DFT results

| formula | system | functional | remark | shortest bond length O-Zr [Å] | longest bond length O-Zr [Å] | bond length O-Hf (to the adsorbate) [Å] |
|---|---|---|---|---|---|---|
| hydroxylated monoclinic ZrO₂(-111) slab carrying 2.3 terminal OH groups, 2.3 bridging OH groups and 2.3 H₂O molecules per square nanometer of surface | surface O atom (bonded to 3 Zr, and to Hf of the adsorbate; 1.7 Å below the adsorbate-free surface's top heavy atom) beside the adsorbed product of the step O-H* + Hf(NEtMe)4 → O-Hf(NEtMe)3* + HNEtMe, adsorption density 0.75 nm⁻² | r2SCAN+rVV10 | the product may have lower forms | 2.12 | 2.39 | 2.29 |